Relaxed structures from a DFT study of Cd on Al's site at the threading screw (c-type) dislocation in AlN (P63mc)

They can include metastable forms and reference structures, such as a clean host or a free molecule. Learned potentials proposed many of the starting structures, and made any amorphous part.

The defect in the dipole's cell (Al335CdN336, charge -1), relaxed in r2SCAN:
672
Lattice="17.0646 -18.8737 2.4891 20.2065 18.8737 -2.4891 0 0 9.9566" pbc="T T T"
N 26.643 11.683 -1.416
N 17.379 11.669 -1.328
N 15.845 14.32 -1.317
N 20.459 11.69 -1.203
N 23.552 11.692 -1.233
N 18.91 14.401 -1.1
Al 14.23 9.886 -1.021
N 22.006 14.4 -1.048
Al 26.671 9.881 -0.871
Al 15.801 7.222 -0.821
Al 17.353 9.881 -0.763
Al 15.797 12.534 -0.823
N 20.448 17.103 -0.797
Al 25.118 7.191 -0.742
Al 20.454 9.886 -0.65
Al 23.562 9.888 -0.687
Al 25.119 12.577 -0.673
Al 17.349 4.505 -0.553
Al 18.902 7.19 -0.643
Al 22.01 7.19 -0.617
Al 18.899 12.582 -0.622
Al 22.008 12.582 -0.572
Al 20.456 4.498 -0.462
Al 23.575 4.494 -0.515
Al 17.337 15.268 -0.517
Al 20.451 15.274 -0.389
Al 18.907 1.811 -0.228
Al 22.021 1.808 -0.217
N 4.918 4.495 -0.112
N 31.18 1.855 -0.008
Al 23.532 -0.878 0.12
Al 1.798 0.882 0.087
Al 4.897 0.88 0.09
Al 35.951 0.879 0.134
N 7.982 4.613 0.095
Al 14.115 -0.917 0.201
N 9.335 2.074 0.174
N 32.827 4.514 0.212
Al 26.573 -0.925 0.308
Al 7.942 0.924 0.25
Al 32.754 0.92 0.26
N 9.601 7.208 0.4
Al 15.766 -3.571 0.491
Al 25.081 -3.594 0.531
Al 6.455 3.592 0.48
N 11.162 9.894 0.543
N 11.065 -4.498 0.6
N 11.159 4.506 0.588
N 29.789 -4.503 0.673
Al 29.695 -1.5 0.739
Al 11.065 1.501 0.674
N 29.708 4.503 0.685
Al 12.666 -3.525 0.824
Al 7.977 6.351 0.806
N 12.711 7.206 0.761
Al 26.601 -6.345 0.894
Al 31.31 3.528 0.9
Al 9.447 3.773 0.883
N 28.187 7.193 0.883
N 14.261 9.9 0.881
Al 28.075 -3.769 0.956
N 12.873 1.968 1.039
N 26.631 9.878 1.028
N 7.977 -4.486 1.056
N 31.504 -1.964 1.105
N 26.622 4.489 1.129
N 14.282 4.557 1.098
N 15.819 7.212 1.079
N 17.363 9.9 1.136
N 15.807 12.6 1.072
Al 11.133 -6.283 1.178
N 9.562 -1.737 1.222
Al 11.116 6.306 1.167
N 25.083 7.189 1.154
N 20.451 9.895 1.25
N 23.541 9.895 1.213
N 25.089 12.594 1.229
Al 9.573 -8.988 1.32
Al 29.74 -6.3 1.272
N 4.9 -4.478 1.347
N 28.199 1.739 1.29
N 17.348 4.477 1.346
Al 29.782 6.283 1.284
N 18.903 7.184 1.257
N 21.996 7.185 1.285
Al 12.673 8.999 1.319
N 18.905 12.605 1.277
N 21.997 12.6 1.328
N 20.445 4.476 1.44
N 23.545 4.479 1.388
N 17.348 15.309 1.374
Al 9.566 -3.618 1.511
N 6.429 -1.779 1.528
Al 28.222 8.983 1.469
Al 14.22 11.689 1.476
N 20.447 15.3 1.509
Al 8.018 -6.3 1.552
Al 31.33 -3.68 1.634
N 34.401 -1.751 1.631
N 15.77 1.754 1.582
N 25.071 1.781 1.575
Al 28.21 3.62 1.585
Al 12.702 3.686 1.559
Al 14.236 6.346 1.577
Al 26.664 6.3 1.642
Al 15.787 9.007 1.624
N 3.348 -1.775 1.669
N 18.883 1.774 1.673
N 21.99 1.775 1.684
Al 25.106 8.984 1.721
Al 17.338 11.689 1.75
Al 26.653 11.652 1.667
Al 15.761 14.389 1.736
Al 17.335 6.298 1.816
Al 18.894 8.989 1.803
Al 22.001 8.989 1.838
Al 23.554 11.683 1.845
Al 6.469 -3.612 1.917
Al 15.772 3.61 1.917
Al 20.446 6.293 1.917
Al 23.555 6.295 1.866
Al 20.445 11.686 1.873
N 17.303 -0.922 1.992
N 20.429 -0.916 1.985
N 23.539 -0.921 2.024
N 1.793 0.916 1.988
N 4.901 0.922 1.995
N 35.939 0.924 2.029
Al 25.11 3.613 1.97
Al 18.88 14.383 1.976
Al 21.999 14.377 2.029
Al 3.357 -3.603 2.076
N 14.089 -0.965 2.119
N 7.952 0.932 2.114
Al 18.885 3.603 2.079
Al 21.998 3.603 2.095
Al 7.885 -0.893 2.222
N 26.58 -0.934 2.171
Al 32.767 -0.95 2.248
Al 10.672 -0.717 2.202
Al 14.134 0.953 2.189
N 32.729 0.968 2.178
N 18.865 -14.389 2.328
N 18.873 -3.602 2.26
N 21.998 -3.596 2.277
Al 4.893 -0.916 2.336
Al 29.311 0.719 2.268
Al 17.317 0.914 2.338
Al 26.524 0.893 2.278
Al 20.434 17.067 2.274
N 15.735 -14.386 2.419
N 20.458 -6.271 2.421
N 15.743 -3.601 2.385
N 25.107 -3.613 2.436
Al 1.796 -0.913 2.376
Al 35.951 -0.912 2.374
Al 20.433 0.914 2.373
Al 23.531 0.916 2.366
N 10.978 1 2.435
N 6.484 3.602 2.385
N 17.309 -11.717 2.496
N 20.428 -11.71 2.466
N 18.874 -8.985 2.511
N 22.01 -8.96 2.53
N 17.291 -6.274 2.471
N 23.557 -6.293 2.536
N 29.607 -0.998 2.499
N 23.524 -11.646 2.603
N 15.738 -8.981 2.606
N 14.197 -11.672 2.691
N 25.112 -8.992 2.731
N 14.198 -6.329 2.687
N 12.631 -3.673 2.729
Al 15.738 -1.758 2.728
Al 18.871 -1.777 2.667
Al 21.984 -1.774 2.687
Al 3.349 1.775 2.673
N 9.558 3.694 2.742
N 8.037 6.321 2.705
N 26.654 -6.321 2.794
N 28.182 -3.693 2.814
Al 25.066 -1.78 2.82
Al 6.439 1.774 2.774
Al 34.377 1.757 2.78
N 31.277 3.678 2.805
Al 17.312 -15.297 2.871
Al 20.42 -15.298 2.852
N 12.631 -8.987 2.88
Al 20.438 -4.467 2.917
N 9.627 8.986 2.884
Al 14.204 -15.299 3.04
Al 18.874 -12.599 3.03
N 11.071 -11.675 2.994
Al 18.881 -7.15 3.034
Al 17.321 -4.468 2.969
Al 23.534 -4.479 3.003
Al 9.494 1.849 3.046
Al 4.916 4.461 2.967
Al 15.77 -12.601 3.138
Al 21.97 -12.593 3.083
Al 17.307 -9.909 3.116
Al 20.452 -9.898 3.075
Al 21.978 -7.172 3.096
N 11.078 -6.297 3.078
Al 28.124 -1.848 3.109
N 11.165 6.279 3.068
Al 23.516 -9.865 3.227
N 9.528 -8.986 3.217
Al 15.79 -7.199 3.189
N 29.782 -6.277 3.172
Al 14.241 -4.532 3.173
Al 7.978 4.52 3.226
Al 32.886 4.533 3.249
N 29.73 6.302 3.185
N 12.719 8.975 3.219
Al 14.229 -9.882 3.328
Al 25.071 -7.197 3.279
Al 26.603 -4.518 3.297
Al 12.725 -1.954 3.319
Al 12.671 -12.579 3.377
N 9.42 -3.723 3.38
Al 31.366 1.956 3.386
N 28.184 8.992 3.369
N 14.267 11.678 3.373
Al 26.635 -9.875 3.474
Al 12.678 -7.199 3.473
N 7.953 -6.329 3.452
N 31.297 -3.524 3.531
N 12.672 3.529 3.457
N 28.069 3.727 3.455
N 14.253 6.276 3.471
N 26.606 6.334 3.543
Al 9.568 7.195 3.471
N 15.812 8.979 3.521
Al 11.121 -9.892 3.622
Al 28.186 -7.186 3.586
N 25.078 8.997 3.622
Al 11.132 9.892 3.626
N 17.368 11.681 3.645
N 26.632 11.672 3.568
N 15.833 14.386 3.619
Al 11.101 -4.511 3.665
Al 11.074 4.5 3.686
N 17.351 6.272 3.715
N 18.907 8.977 3.702
N 21.997 8.985 3.739
N 23.547 11.699 3.745
Al 9.567 -7.206 3.837
Al 29.7 -4.494 3.77
N 6.425 -3.579 3.826
N 10.958 -1.37 3.801
N 15.789 3.569 3.807
Al 29.746 4.512 3.751
N 20.446 6.276 3.816
N 23.535 6.281 3.768
N 20.456 11.691 3.774
N 29.604 1.37 3.867
N 25.074 3.582 3.88
Al 12.664 7.193 3.85
N 18.909 14.396 3.879
N 22.008 14.402 3.93
N 3.336 -3.576 3.976
N 18.889 3.579 3.976
N 21.985 3.578 3.994
Al 28.216 7.205 3.953
Al 14.229 9.886 3.96
N 7.9 -0.873 4.07
N 14.125 0.877 4.103
N 26.546 0.874 4.126
Al 26.66 9.878 4.112
Al 15.79 12.574 4.132
Al 7.966 -4.594 4.173
Al 9.285 -2.056 4.206
N 4.877 -0.883 4.236
N 32.755 -0.87 4.164
N 17.312 0.887 4.23
Al 14.199 4.49 4.152
Al 26.611 4.595 4.245
Al 15.778 7.193 4.156
Al 25.091 7.22 4.239
Al 17.341 9.883 4.211
N 20.465 17.102 4.176
Al 31.088 -1.764 4.33
N 1.786 -0.885 4.274
N 35.94 -0.881 4.267
N 20.431 0.89 4.271
N 23.524 0.888 4.266
Al 12.459 1.771 4.261
Al 27.929 2.056 4.271
Al 18.887 7.189 4.332
Al 20.447 9.887 4.327
Al 23.551 9.897 4.292
Al 25.117 12.582 4.306
Al 4.899 -4.504 4.426
Al 17.316 4.496 4.422
Al 21.995 7.195 4.363
Al 18.896 12.579 4.356
Al 22.005 12.585 4.407
Al 20.436 4.499 4.516
Al 23.542 4.505 4.467
Al 17.345 15.264 4.46
N 15.797 -1.799 4.623
N 18.898 -1.792 4.564
N 22.025 -1.787 4.587
N 3.377 1.8 4.574
Al 15.71 1.807 4.601
Al 20.456 15.274 4.586
Al 6.429 -1.811 4.665
N 25.16 -1.802 4.722
Al 34.342 -1.802 4.652
N 6.519 1.799 4.677
Al 18.866 1.81 4.743
Al 25.071 1.813 4.712
N 34.44 1.816 4.676
N 17.307 -15.274 4.771
N 20.426 -15.276 4.753
N 20.474 -4.443 4.813
Al 3.341 -1.81 4.753
Al 21.982 1.811 4.768
N 14.177 -15.275 4.935
N 18.876 -12.589 4.932
N 20.664 -10.01 4.909
N 18.886 -6.934 4.868
N 17.308 -4.452 4.864
N 23.582 -4.489 4.907
N 9.702 1.852 4.904
N 4.942 4.482 4.871
N 15.727 -12.625 5.034
N 22.017 -12.619 4.98
N 17.1 -10.024 4.951
N 22.008 -7.179 5
N 28.344 -1.853 4.969
N 23.602 -9.875 5.124
N 15.782 -7.22 5.09
N 14.258 -4.603 5.07
Al 17.35 -0.876 5.063
Al 20.452 -0.879 5.061
Al 23.574 -0.871 5.11
Al 1.817 0.882 5.066
Al 4.933 0.878 5.079
Al 35.989 0.882 5.101
N 8.061 4.509 5.117
N 32.905 4.614 5.146
Al 17.306 -17.098 5.176
N 14.154 -9.876 5.225
N 25.125 -7.195 5.177
N 26.697 -4.512 5.189
N 12.909 -2.065 5.153
Al 14.3 -0.912 5.227
Al 26.767 -0.92 5.237
Al 8.13 0.919 5.181
N 31.551 2.075 5.22
N 12.637 -12.542 5.267
Al 18.893 -3.572 5.332
Al 32.945 0.925 5.289
Al 18.872 -14.399 5.404
N 12.638 -7.198 5.376
Al 22.014 -3.557 5.359
N 9.615 7.193 5.37
Al 15.757 -14.42 5.502
Al 20.457 -11.711 5.548
N 11.07 -9.886 5.523
N 28.244 -7.199 5.485
Al 20.444 -6.236 5.505
Al 15.779 -3.572 5.455
Al 25.111 -3.576 5.527
Al 6.48 3.574 5.476
N 11.165 9.883 5.524
Al 17.299 -11.723 5.58
Cd 18.886 -8.975 5.602
Al 22.012 -8.991 5.622
Al 23.544 -6.276 5.616
Al 17.338 -6.246 5.552
N 11.083 -4.496 5.565
N 11.181 4.5 5.58
Al 23.519 -11.672 5.683
Al 15.763 -9.017 5.701
N 9.532 -7.197 5.738
N 29.812 -4.502 5.664
Al 11.179 -1.495 5.652
Al 29.823 1.501 5.719
N 29.729 4.506 5.652
N 12.709 7.19 5.747
Al 14.228 -11.676 5.755
Al 25.105 -8.983 5.815
Al 14.267 -6.344 5.777
Al 9.581 3.527 5.803
Al 8.018 6.293 5.776
Al 26.646 -6.289 5.866
Al 12.796 -3.766 5.859
Al 28.212 -3.525 5.878
Al 31.444 3.772 5.936
N 28.185 7.21 5.854
N 14.265 9.88 5.858
Al 12.658 -8.99 5.962
N 9.371 -1.959 6.018
N 14.27 4.487 6.035
N 26.641 9.902 6.011
N 15.847 12.54 6.033
Al 11.121 -11.678 6.08
Al 11.128 -6.298 6.143
N 7.963 -4.55 6.077
N 28.014 1.965 6.083
N 15.813 7.188 6.052
N 25.079 7.213 6.139
N 17.371 9.874 6.11
N 12.684 1.74 6.201
N 26.61 4.557 6.15
Al 11.114 6.284 6.157
N 18.906 7.177 6.233
N 20.456 9.891 6.228
N 23.543 9.905 6.192
N 25.102 12.607 6.205
Al 9.567 -8.989 6.296
Al 29.739 -6.282 6.263
N 4.899 -4.471 6.326
N 31.32 -1.737 6.27
N 17.348 4.478 6.325
Al 29.779 6.304 6.25
N 21.998 7.185 6.264
Al 12.676 8.986 6.298
N 18.918 12.593 6.258
N 22.006 12.602 6.306
N 20.45 4.474 6.418
N 23.546 4.476 6.367
Al 28.228 8.998 6.448
Al 14.238 11.668 6.442
N 17.381 15.294 6.37
Al 9.543 -3.679 6.537
N 15.819 1.78 6.505
Al 12.681 3.62 6.49
Al 14.231 6.3 6.531
N 20.469 15.299 6.485
Al 8.01 -6.339 6.555
Al 31.311 -3.618 6.565
N 34.45 -1.778 6.555
N 6.477 -1.748 6.562
N 18.901 1.775 6.645
N 25.119 1.752 6.608
Al 28.189 3.682 6.612
Al 26.659 6.344 6.644
Al 15.789 8.987 6.596
Al 26.677 11.687 6.646
N 3.365 -1.769 6.654
N 22.008 1.771 6.669
Al 25.11 9.005 6.704
Al 17.361 11.652 6.727
Al 15.844 14.28 6.735
Al 17.338 6.295 6.794
Al 23.559 6.296 6.845
Al 18.902 8.978 6.781
Al 22.007 8.989 6.817
Al 23.566 11.691 6.823
Al 6.474 -3.605 6.896
Al 15.78 3.613 6.894
Al 25.119 3.608 6.95
Al 20.45 6.29 6.895
Al 20.458 11.681 6.852
N 17.347 -0.923 6.971
N 20.458 -0.918 6.964
N 23.583 -0.924 7.005
N 1.819 0.92 6.967
N 4.944 0.927 6.974
N 35.984 0.926 7.006
Al 18.913 14.37 6.957
Al 22.018 14.378 7.007
N 17.325 -17.07 7.076
Al 3.362 -3.599 7.059
N 14.297 -0.931 7.093
N 8.155 0.974 7.101
Al 18.892 3.603 7.053
Al 22.005 3.6 7.077
N 18.89 -3.603 7.236
N 26.789 -0.973 7.156
Al 8.111 -0.947 7.17
Al 30.211 -0.715 7.249
Al 11.577 0.719 7.183
Al 14.365 0.893 7.203
Al 26.751 0.948 7.225
N 32.939 0.935 7.153
N 18.88 -14.386 7.306
N 22.013 -3.602 7.26
Al 4.93 -0.911 7.319
Al 32.997 -0.891 7.259
Al 35.99 -0.912 7.347
Al 17.357 0.914 7.312
Al 20.474 17.065 7.259
N 15.762 -14.381 7.402
N 20.44 -6.289 7.417
N 15.767 -3.608 7.362
N 25.129 -3.614 7.422
N 11.268 -0.996 7.415
Al 1.815 -0.911 7.354
Al 20.453 0.912 7.351
Al 23.569 0.913 7.351
N 6.499 3.61 7.37
N 17.316 -11.692 7.49
N 20.445 -11.691 7.461
N 22 -8.992 7.531
N 17.328 -6.292 7.464
N 23.561 -6.297 7.515
N 29.911 1.002 7.481
N 23.554 -11.683 7.582
N 15.765 -8.994 7.608
Al 18.899 -1.779 7.646
Al 3.375 1.78 7.649
N 14.217 -11.646 7.658
N 25.119 -9 7.71
N 14.218 -6.319 7.677
N 12.69 -3.691 7.718
Al 22.01 -1.777 7.664
Al 6.506 1.764 7.71
N 9.612 3.679 7.709
N 8.042 6.334 7.668
Al 20.434 -15.299 7.831
N 18.88 -8.994 7.788
N 26.668 -6.336 7.757
N 28.24 -3.68 7.783
Al 15.811 -1.778 7.752
Al 25.139 -1.766 7.756
Al 34.453 1.782 7.801
N 31.338 3.697 7.794
Al 17.331 -15.296 7.852
N 12.633 -8.976 7.861
Al 17.34 -4.478 7.935
Al 20.444 -4.475 7.887
Al 4.92 4.473 7.946
Al 14.228 -15.282 8.003
Al 18.883 -12.592 7.999
N 11.084 -11.662 7.983
N 11.084 -6.273 8.044
Al 23.546 -4.479 7.985
Al 12.753 -1.848 8.023
Al 15.78 -12.592 8.101
Al 21.984 -12.601 8.053
Al 20.445 -9.899 8.127
Al 18.887 -7.175 8.088
Al 21.98 -7.184 8.064
Al 31.395 1.852 8.09
N 11.165 6.301 8.058
Al 17.323 -9.904 8.162
Al 23.532 -9.89 8.19
N 9.532 -8.967 8.197
Al 15.805 -7.199 8.165
Al 25.079 -7.202 8.249
N 29.787 -6.303 8.163
Al 14.271 -4.52 8.201
Al 26.632 -4.535 8.227
Al 8.004 4.536 8.155
N 29.737 6.282 8.15
N 12.716 8.985 8.196
Al 14.234 -9.87 8.295
Al 9.521 1.958 8.297
Al 32.917 4.523 8.278
N 28.193 8.981 8.347
N 14.27 11.672 8.344
Al 12.71 -12.526 8.363
Al 12.684 -7.187 8.447
N 7.994 -6.27 8.45
N 31.45 -3.727 8.434
N 9.574 -3.522 8.435
Al 28.153 -1.957 8.363
N 12.825 3.728 8.359
N 14.293 6.331 8.432
Al 26.639 -9.89 8.45
N 28.222 3.527 8.509
N 26.649 6.278 8.538
Al 9.566 7.198 8.455
N 15.823 8.995 8.497
Al 11.122 -9.876 8.603
Al 28.189 -7.197 8.569
Al 11.145 4.514 8.645
N 25.094 8.982 8.602
Al 11.123 9.885 8.602
Al 11.173 -4.495 8.663
Al 29.773 -4.512 8.73
Al 29.819 4.498 8.748
N 17.365 6.281 8.696
N 23.551 6.272 8.743
N 18.916 8.975 8.682
N 22.004 8.981 8.717
Al 9.585 -7.186 8.828
N 6.458 -3.563 8.787
N 29.916 -1.371 8.845
N 11.286 1.376 8.78
N 15.822 3.582 8.804
N 25.108 3.567 8.84
N 20.459 6.274 8.795
Al 12.679 7.206 8.817
Al 28.234 7.191 8.943
N 3.359 -3.575 8.957
N 14.345 0.877 9.049
N 18.912 3.578 8.953
N 22.008 3.576 8.975
Al 8.049 -4.486 9.13
N 8.12 -0.868 9.084
N 32.974 -0.874 9.106
N 26.764 0.869 9.14
Al 31.591 -2.056 9.25
Al 9.789 -1.765 9.239
N 4.936 -0.881 9.212
N 35.998 -0.882 9.247
N 17.37 0.886 9.212
N 20.462 0.887 9.25
N 23.58 0.883 9.243
Al 12.96 2.061 9.184
Al 26.694 4.489 9.203
Al 14.281 4.597 9.151
N 1.818 -0.885 9.252
Al 28.429 1.767 9.305
Al 4.931 -4.492 9.401
N 18.871 -1.798 9.548
N 3.35 1.802 9.547
Al 6.538 -1.803 9.581
N 21.99 -1.799 9.562
N 6.442 1.816 9.605
Al 15.818 1.813 9.643
Al 25.178 1.805 9.628
N 20.438 -15.269 9.731
Al 3.382 -1.807 9.724
N 15.726 -1.795 9.652
N 25.079 -1.82 9.651
Al 34.45 -1.81 9.692
N 34.362 1.802 9.703
N 17.321 -15.267 9.752
N 17.303 -4.478 9.838
N 20.437 -4.478 9.787
N 14.205 -15.26 9.907
N 18.878 -12.583 9.899
N 23.55 -4.502 9.884
N 12.542 -1.85 9.881
N 15.753 -12.58 10.002
N 22 -12.589 9.953
N 20.465 -9.902 10.026
N 21.994 -7.184 9.962
N 18.874 -7.148 9.99
Al 20.431 -0.88 10.041
N 17.29 -9.903 10.06
N 23.554 -9.886 10.086
N 15.756 -7.189 10.06
N 25.092 -7.228 10.148
N 26.613 -4.614 10.123
N 14.184 -4.508 10.092
Al 17.314 -0.876 10.054
Al 17.331 -17.093 10.159
N 14.19 -9.875 10.193
N 27.968 -2.074 10.196
N 12.66 -12.548 10.263
N 12.631 -7.192 10.345
Al 18.876 -3.574 10.316
Al 21.985 -3.572 10.335
Al 18.88 -14.394 10.383
N 26.674 -9.889 10.351
Al 15.777 -14.392 10.473
Al 20.433 -11.704 10.54
N 11.082 -9.885 10.5
Al 18.88 -8.981 10.539
N 28.226 -7.206 10.471
Al 17.318 -6.262 10.545
Al 20.44 -6.261 10.495
Al 17.327 -11.704 10.569
Al 21.991 -8.973 10.605
Al 23.527 -6.285 10.591
Al 14.242 -11.668 10.749
Al 23.516 -11.674 10.659
Al 15.77 -8.979 10.685
N 9.538 -7.191 10.724
Al 25.073 -9.002 10.789
Al 14.229 -6.292 10.752
Al 12.674 -8.984 10.938
Al 11.127 -11.681 11.053
N 17.296 -17.073 12.059
